* ScFeIrRh in F-43m, (110) facet, thickness t = 6.5 Å: GGA-PBEsol work function 4.35 eV
* Sc3Rh in Pnma, (010) facet, thickness t = 8.4 Å: HSE work function 2.97 eV
* MgCu5, (110) film, about 10 Å thick ({311} on the underlying cubic axes), with Ag for the outermost Cu: GGA-PBEsol work function 4.39 eV
* Pb4CdS3Se2 in I4mm, (100) facet, thickness t = 6.3 Å: TASK work function 3.68 eV
* Ti4Ru5Ge in P4/mmm, (101) facet, thickness t = 6.0 Å: HSE work function 3.53 eV
* NbCoCuIn in F-43m, (110) facet, thickness t = 4.3 Å: GGA-PBEsol work function 4.48 eV
* WAs2 in C2/m, (010) facet, thickness t = 4.9 Å: LDA work function 4.91 eV
* RuIn3 in P42/mnm, (100) facet, thickness t = 14.0 Å: r²SCAN work function 4.05 eV
* Ca3Mg2Al in P4/mmm, (110) facet, thickness t = 5.4 Å: LDA work function 3.12 eV
* YAu2Al2 in I4/mmm, (100) facet, thickness t = 8.2 Å: r²SCAN+D3(BJ) work function 4.27 eV
* Zr2N in I41/amd, (110) surface, 7.9 Å film: HSE work function 3.14 eV
* ZrMnPt2 in I4/mmm, (100) facet, thickness t = 8.0 Å: GGA-PBEsol work function 4.32 eV